Calculated properties

Bi2CaO6Zr (R3) by HSE06 → calculated band-gap energy 4.30 eV
BaMg6Sn4 (P-6m2) by r2SCAN → calculated band-gap energy 0.00 eV
AuLaSrZn (F-43m) by r2SCAN → calculated band-gap energy 0.00 eV
CuF6MgNa2 (P2_1/c) by HSE06 → calculated band-gap energy 4.39 eV